DFT results

W4Rh (space group I4/mmm) by DFT-HSE06 → DOS within ~0.2 eV of EF 1.118 states/eV per atom
CaRh₃GaGe (space group P6̄m2) by DFT-r2SCAN (remark: doubtful) → DOS within ~0.2 eV of EF 0.527 states/eV per atom
TiCu₂Al (space group Fm3̄m), (110) plane strained biaxially by +2%, remaining dimensions unchanged by DFT-PBEsol → DOS within ~0.2 eV of EF 0.441 states/eV per atom, Fermi-surface average of vF 4.808 10⁵ m/s, strain energy per atom 11.08 meV/atom, half-trace of the in-plane stress tensor (compression negative) 6.385 GPa
BaCaMg (space group Imma) by MS-PBEl → DOS within ~0.2 eV of EF 1.149 states/eV per atom
Ru₂CoAl₄ (space group R3̄m) by BLYP → DOS within ~0.2 eV of EF 0.498 states/eV per atom
SrLaZnIn (space group F-43m) by DFT-r2SCAN → DOS within ~0.2 eV of EF 0.566 states/eV per atom, Fermi-surface average of vF 3.769 10⁵ m/s, unscreened plasma energy averaged over polarisation directions 2.653 eV, bulk resistivity × MFP, directional mean 33.47 10⁻¹⁶ Ω m²
B2 RhAl (space group Pm-3m) by DFT-PBEsol → DOS within ~0.2 eV of EF 0.293 states/eV per atom, Fermi-surface average of vF 5.423 10⁵ m/s
Zr₆RhSn (space group Pm3̄) by r2SCAN+D3(BJ)+SOC → DOS within ~0.2 eV of EF 1.204 states/eV per atom
MgPt₂In (space group I4/mmm) by r2SCAN+SOC → DOS within ~0.2 eV of EF 0.228 states/eV per atom, Fermi-surface average of vF 10.45 10⁵ m/s
MnAlTe (space group F4̄3m), at the lattice parameters of MnRhTe by DFT-HSE06 → DOS within ~0.2 eV of EF 0.514 states/eV per atom, spin polarization P close to the Fermi level -47.57 %, maximum local spin moment 4.166 μB
MgNiAgIn (space group F-43m) by DFT-PBEsol → DOS within ~0.2 eV of EF 0.385 states/eV per atom, Fermi-surface average of vF 8.807 10⁵ m/s, Hill-averaged shear modulus GH 32.72 GPa, Young's modulus (Voigt–Reuss–Hill average) 88.65 GPa, single-crystal elastic constant C11 117.8 GPa, single-crystal elastic constant C12 93.59 GPa
Ca₂Li₃Ga (space group Cm), at the lattice parameters of Ca₂Au₃Ga by DFT-r2SCAN → DOS within ~0.2 eV of EF 0.612 states/eV per atom, unscreened plasma energy averaged over polarisation directions 3.076 eV, bulk resistivity × MFP, directional mean 20.08 10⁻¹⁶ Ω m²
Hf3CO2 (space group Immm), +2% biaxial strain in the (001) plane, other dimensions held by DFT-PBEsol → DOS within ~0.2 eV of EF 0.353 states/eV per atom, strain energy per atom 15.05 meV/atom, half-trace of the in-plane stress tensor (compression negative) 9.484 GPa
W₃Ti (space group Fm3̄m) by r2SCAN+SOC (remark: doubtful) → DOS within ~0.2 eV of EF 0.792 states/eV per atom
SnGe₅C₂ (space group Cmm2), under 2 GPa pressure by HSE12s → DOS within ~0.2 eV of EF 0.066 states/eV per atom
Ir₅In (space group P6̄2m) by DFT-r2SCAN → DOS within ~0.2 eV of EF 0.843 states/eV per atom, unscreened plasma energy averaged over polarisation directions 3.907 eV, basal-plane Drude plasma energy ħω_p 3.585 eV, ωp ∥ c 4.482 eV, bulk resistivity × MFP, directional mean 12.31 10⁻¹⁶ Ω m², resistivity–mean free path product in the basal plane 13.87 10⁻¹⁶ Ω m²
Zr2Ti3Ir (space group R-3m) by DFT-PBEsol → DOS within ~0.2 eV of EF 1.088 states/eV per atom, Hill-averaged shear modulus GH 57.57 GPa, Young's modulus (Voigt–Reuss–Hill average) 152.8 GPa, single-crystal elastic constant C11 218.2 GPa, single-crystal elastic constant C12 90.45 GPa, single-crystal elastic constant C13 114.7 GPa
SiGe4C (space group P3m1) by vdW-DF3-opt2 → DOS within ~0.2 eV of EF 0.088 states/eV per atom
BaPtSb₂ (space group P2/m), at the lattice parameters of BaPtAs₂ by DFT-PBEsol → DOS within ~0.2 eV of EF 0.206 states/eV per atom
La₃AuGa₂ (space group P4/mmm), (001) plane strained biaxially by -2.25%, remaining dimensions unchanged by DFT-r2SCAN → DOS within ~0.2 eV of EF 0.817 states/eV per atom, strain energy per atom 10.74 meV/atom, half-trace of the in-plane stress tensor (compression negative) -2.955 GPa
Sc₂AlGa (space group Fm3̄m) by DFT (LDA) → DOS within ~0.2 eV of EF 0.393 states/eV per atom, Fermi-surface average of vF 3.074 10⁵ m/s, Hill-averaged shear modulus GH 39.34 GPa, Young's modulus (Voigt–Reuss–Hill average) 102.7 GPa, single-crystal elastic constant C11 101.2 GPa, single-crystal elastic constant C12 81.18 GPa
WSi3C4 (space group Amm2), -1.5% biaxial strain in the (001) plane by DFT-HSE06 → DOS within ~0.2 eV of EF 0.126 states/eV per atom, strain energy per atom 6.029 meV/atom, half-trace of the in-plane stress tensor (compression negative) -5.984 GPa
AuCu I by rVV10+SOC → DOS within ~0.2 eV of EF 0.326 states/eV per atom, Fermi-surface average of vF 8.872 10⁵ m/s
Ti₂BC (space group Amm2) by DFT-HSE06 → DOS within ~0.2 eV of EF 0.270 states/eV per atom, Fermi-surface average of vF 5.552 10⁵ m/s, Hill-averaged shear modulus GH 231.9 GPa, Young's modulus (Voigt–Reuss–Hill average) 535.8 GPa, polycrystalline Poisson's ratio ν (Hill average) 0.155, aggregate compressional wave velocity VP 10.57 km/s
Ta3Ru4Cu (space group Pmmm), +3% uniaxial strain along [001] by r2SCAN+SOC → DOS within ~0.2 eV of EF 0.304 states/eV per atom, strain energy per atom 10.53 meV/atom, σ_uniaxial (tensile > 0) 7.554 GPa
BaPdInSn₂ (space group I4mm) by r2SCAN+SOC → DOS within ~0.2 eV of EF 0.357 states/eV per atom
W₄Mo (space group C2/m) by DFT-r2SCAN → DOS within ~0.2 eV of EF 0.422 states/eV per atom, unscreened plasma energy averaged over polarisation directions 7.575 eV, bulk resistivity × MFP, directional mean 8.209 10⁻¹⁶ Ω m²
Mo₃AlGa₂Sb₃ (space group Fmm2) by r2SCAN-L → DOS within ~0.2 eV of EF 0.126 states/eV per atom
HfTe (space group P6̄m2) by AM05 → DOS within ~0.2 eV of EF 0.129 states/eV per atom
Ba₄MgAl (space group P4/mmm) by DFT-PBEsol → DOS within ~0.2 eV of EF 0.897 states/eV per atom, Hill-averaged shear modulus GH 10.39 GPa, Young's modulus (Voigt–Reuss–Hill average) 24.96 GPa, single-crystal elastic constant C11 28.44 GPa, single-crystal elastic constant C12 9.01 GPa, single-crystal elastic constant C13 9.01 GPa
B2 PdCu by SCAN → DOS within ~0.2 eV of EF 0.954 states/eV per atom, Fermi-surface average of vF 3.218 10⁵ m/s
BaLa₂Se₃ (space group P3̄m1), under +3.6% shear between [112̄0] and [0001] by DFT-r2SCAN → DOS within ~0.2 eV of EF 0.456 states/eV per atom, strain energy per atom 5.824 meV/atom, shearing stress 1.697 GPa